The removal of one surface atom as SiF4(g) on F-adsorbed Si(100) (θ = 13.5 F/nm², clean starting surface: p(2×2), buckled dimers) (1.18 nm² surface cell) was studied in rev-vdW-DF2//r²SCAN+rVV10 (remark: not checked against measurements; a rebuilt layer, which a real surface needn't reach; an upper bound), where its energy of removal at the most favourable site found, using surface ligands where any are needed equals 1.28 eV. The removal of one surface atom as SiO(g) on initially bare 4H-SiC(11-20) after adsorption of 29.8 O per nm² (1.07 nm² surface cell) was studied in HSE06//r²SCAN+rVV10 (remark: not checked against measurements; a rebuilt layer, which a real surface needn't reach; an upper bound), where its energy of removal at the most favourable site found, using surface ligands where any are needed equals 5.93 eV.